Crystal	System	Functional	Remark	Result
Cu diffusion along the Σ9 (221)[1-10] symmetric tilt grain boundary in fcc Ir	-	r²SCAN	this method missed its lab check	Q ∥ [1$\bar{1}$0] (incl. any defect formation) 2.40 eV; Q ∥ [11$\bar{4}$] (incl. any defect formation) 2.99 eV; minimum activation energy over directions, referenced to bulk diffusion -1.61 eV; minimum Q$_{gb}$ plus segregation energy, relative to lattice diffusion -1.82 eV
C-doped InAlP$_2$ (P-4m2, 6.25% of In sites substituted, 6.8×10²⁰ cm⁻³)	ordered alloy, periodic neutral dopants, undoped r2SCAN lattice, site symmetry m, no SOC	r²SCAN	not checked against measurements; another form is close in energy, and other methods may prefer it	theoretical average energy of the spin-minority C p gap state, referenced to the valence-band maximum 1.46 eV; theoretical bottom of the C p in-gap level in the minority-spin channel, referenced to the valence band maximum 1.39 eV; theoretical maximum energy of the minority-spin C p-derived gap states above the VBM 1.52 eV; filling fraction of the minority-spin C p state in the bandgap 0.0 %; C weight of the minority-spin C p gap level 33 %
reaction Mo((CH3)3CN)2Cl2* → Mo((CH3)3CN)2Cl* + Cl* on Mo(110) precovered with 3.4 C2H5 per nm²	A = 1.75 nm²	harmonic transition-state theory on RPBE//rev-vdW-DF2	the saddle has no imaginary mode on a rigid slab; may be too fast, as any rise to the separated fragments isn't counted	log10(reaction probability per collision from the gas) at 300 °C, site blocking by the layer ignored -8.7
amorphous SiO$_2$ surface with OSiMe3 and OH coverages of 2.1 and 2.1 nm⁻², respectively	etch step (*O)3Si(OH) + HF(g) + HF(g) → (*O)3SiF + HF(g) + H2O(g) (HF replacing OH, with a second HF as the proton's relay), surface Si with pre-reaction bonds to O of 1.60, 1.61, 1.62 and 1.65 Å, of which the 1.62 Å one breaks, lateral cell area 1.45 nm²	RPBE//r2SCAN+rVV10	not checked against measurements; one patch of a glass that a learned potential made; one site of one small amorphous model	total adsorption energy of the two co-adsorbed reactants (negative for exothermic adsorption) -0.31 eV; E(separated products) − E(separated reactants) -0.22 eV; E(adsorbed products) − E(separated reactants) 0.02 eV; energy required to desorb both gaseous products -0.24 eV